Simulation summary

We ran DFT (r2SCAN) on Co₅Ir₃ (space group Cmmm) and found that its d(log moment)/d(log volume) is 0.61 and its bulk modulus is 239 GPa.

We ran DFT (r2SCAN) on CePt4Ge12 (space group Im-3) and found that its d(log moment)/d(log volume) is 0.70 and its bulk modulus is 117 GPa.

When Ag₂CuSiS₄ (space group I4̄) is calculated with DFT (r2SCAN), the d(log moment)/d(log volume) is 2.47 and the bulk modulus is 70.9 GPa.

We ran DFT (r2SCAN) on B2 GdAg and found that its d(log moment)/d(log volume) is 0.05 and its bulk modulus is 67.7 GPa.

When NbSe2 (space group P-6m2) is calculated with r2SCAN+rVV10, the d(log moment)/d(log volume) is 1.17 and the bulk modulus is 26.2 GPa. Experimentally, NbSe2 (P63/mmc) has a bulk modulus of 41 GPa.

We ran r2SCAN+rVV10 on Cs₂MnSe₂ (space group Ibam) and found that its d(log moment)/d(log volume) is 0.11 and its bulk modulus is 22.2 GPa.

When La₁₂Co₅Zn (space group Immm) is calculated with DFT (r2SCAN), the d(log moment)/d(log volume) is 2.03 and the bulk modulus is 40.7 GPa.

We ran DFT (r2SCAN) on Cr₂Pd₉Sn (space group P4/mmm) and found that its d(log moment)/d(log volume) is 0.57 and its bulk modulus is 168 GPa.

When Sc6FeCo5 (space group Immm) is calculated with DFT (r2SCAN), the d(log moment)/d(log volume) is 1.65 and the bulk modulus is 97.4 GPa.

When Y₁₂MgCo₆ (space group Im3̄) is calculated with DFT (r2SCAN), the d(log moment)/d(log volume) is 3.50 and the bulk modulus is 43.9 GPa.

When CrSb₂O₂Se₃ (space group I4/mmm) is calculated with DFT (r2SCAN), the d(log moment)/d(log volume) is 0.44 and the bulk modulus is 85.5 GPa.

When Ca5Si2Sb (space group I4/mcm) is calculated with DFT (r2SCAN), the d(log moment)/d(log volume) is -0.15 and the bulk modulus is 43.2 GPa.